Pt3 V1(311) slab (Pm-3m), 4.7 Å film / DFT-PBEsol / surface energy per unit area: 2.24 J/m²
wurtzite indium arsenide (P6$_{3}$mc), bismuth replacing indium (Bi$_{In}$), 1 in 18 / r2SCAN+D3(BJ) (remark: doubtful: it includes the strain energy of another functional's geometry) / substitutional energy: 1.66 eV
ZnCdAc4O8 (Cmmm) / MACE-MPA-0 (machine-learned potential) (remark: doubtful: the cell and its end members may not have kept one structure) / ΔE$_{mix}$ vs. I4/mmm ZnAc$_{2}$O$_{4}$ and I4/mmm CdAc$_{2}$O$_{4}$: -1.970 meV per atom
Al1 Mn2 (I4/mmm), rhenium replacing manganese (Re$_{Mn}$), 1 in 18 / DFT-r2SCAN / density of states within about 0.4 eV of the Fermi energy: 0.769 states/eV per atom
ordered Mg$_{0.25}$Hg$_{0.5}$Zn$_{0.25}$Te (R3m) / DFT-PBEsol / incompressibility: 42 GPa
Cl3 Cr1 Rb1 (C2/c), bismuth replacing chromium (Bi$_{Cr}$) (site 2 of 2), 1 in 8 / MACE-MPA-0 (machine-learned potential) (remark: not the ground state) / substitutional energy: 1.03 eV
Br4 Cl2 Cs2 La1 Na1 (I4/mmm) / DFT-r2SCAN (remark: doubtful: the cell and its end members may not have kept one structure) / ΔE$_{mix}$ vs. I4/mmm Cs$_{2}$NaLaCl$_{6}$ and I4/mmm Cs$_{2}$NaLaBr$_{6}$: 1.205 meV per atom
Cd1 Pb3 S4(100) slab (Imm2), 8.1 Å film / PET-MAD-S 1.6 (machine-learned potential) / surface energy per unit area: 0.25 J/m²